DFT results

Crystal, Space group, System, Method, Result
Ta4WFe, P4/mmm, -, r2SCAN, enthalpy of formation -0.05 eV atom⁻¹
WCu3, P1, -, r2SCAN, total magnetic moment per atom 0.00 μ_B/atom
Be3B14, R3m, (0001) slab, r2SCAN, surface formation energy 1.63 J m⁻²
Zr2Re2OsZn, Cmcm, -, r2SCAN, ρ_calc 13.30 g/cm3; energy relative to competing phases 54 meV/atom; atomization energy per atom 6.40 eV atom⁻¹; density of states at the Fermi level 0.41 per eV per atom
Cr4CoAl3, P4/mmm, "double counting: fixed, bands: r2scan, kelvin: 600", r2SCAN+DMFT at 600 K with a fixed double counting, "spectral weight on magnetic ions normalised to the total at the poorer edge of the DMFT energy gap, assigned 0 if there is no gap or a broad band sets it 0.00 %"
MgNiZrO4, P2_1/c, -, r2SCAN+U, mean atomic volume 10.9 Å³ per atom
CaBeB4O8, P2_1, -, r2SCAN, ρ_calc 3.15 g/cm3; atomization energy per atom 6.56 eV atom⁻¹
SrFe2O3(O2), Amm2, -, r2SCAN+U, mean atomic volume 13.0 Å³ per atom
Sr3SnOSe4, Pca2_1, -, r2SCAN, enthalpy of formation -1.91 eV atom⁻¹
Ba2Fe3IrAs4, C222, -, r2SCAN, ρ_calc 7.34 g/cm3; energy relative to competing phases 62 meV/atom; atomization energy per atom 4.32 eV atom⁻¹; density of states at the Fermi level 0.49 per eV per atom
RhOF, P2_1/c, -, r2SCAN, calculated electronic band gap 0.52 eV
TcAg2Zn, R-3m, -, r2SCAN, total magnetic moment per atom 0.00 μ_B/atom